Simulation summary

Y3NiAl5 [P-62m, hexagonal] by r2SCAN meta-GGA -> average atomic basin volume of yttrium from Bader analysis 16.4 Å³, average atomic basin volume of nickel from Bader analysis 23.5 Å³, average atomic basin volume of aluminum from Bader analysis 21.5 Å³